Calculated properties

According to r²SCAN, BiGaPd2Ti2 (space group I-42d, no. 122) has a Ti root mean square displacement (1D RMSD) at 298 K of 0.078 Å, a Pd root mean square displacement (1D RMSD) at 298 K of 0.077 Å, a Ga root mean square displacement (1D RMSD) at 298 K of 0.083 Å and a Bi root mean square displacement (1D RMSD) at 298 K of 0.076 Å.